Calculated properties

## silver zinc indium sulfide (AgZn₂InS₄) (Pmn2₁)
r²SCAN results
formation energy: -0.77 eV/atom

## SrZn₂ intermetallic (P6₃/mmc)
r²SCAN results
calculated band gap: 0.00 eV